[r2SCAN+U] Sr₄NiFe₃O₁₂ (space group Im3̄m) (remark: metallic, and in good metals electrons carry most of the heat): B/G ratio = 1.53, longitudinal sound velocity v_L = 6.97 km/s, transverse sound velocity = 4.12 km/s, Debye-averaged speed of sound = 4.56 km/s, θ_D = 606 K, κ_L,min = 1.7 W/m-K
[r²SCAN] Ni₃Cu₄Zn (space group C2/m): main component V_zz of the EFG tensor at Zn = -3.05 ×10²¹ V/m², electric field gradient asymmetry η at the zinc nucleus = 0.01, absolute value of the nuclear quadrupole coupling constant of zinc = 9.01 MHz, highest-frequency Zn NQR line = 2.70 MHz
[r²SCAN] Y3Co3Ru (space group Cmcm): density of states at the Fermi level = 0.62 per eV per atom
[r2SCAN+rVV10] C₁₆H₈F₄N₂ (space group C2/c): energy separation between the two highest valence bands = 0.00 eV
[r²SCAN] ZrPt₆Zn₅ (space group Cmmm): K_0 = 194 GPa
[HSE] BaZrGe₂O₇ (space group C2): computed direct band gap = 5.69 eV, computed E_g (with SOC) = 5.63 eV
[r2SCAN+rVV10] Y₆CTe₂ (space group P2₁/c): density of states at the Fermi level = 0.74 per eV per atom
[r²SCAN] NbZnGa (space group P4/nmm): reflectance at a wavelength of 450 nm = 50 %, reflectance at a wavelength of 550 nm = 51 %, reflectance at a wavelength of 633 nm = 51 %, reflectance at a wavelength of 650 nm = 51 %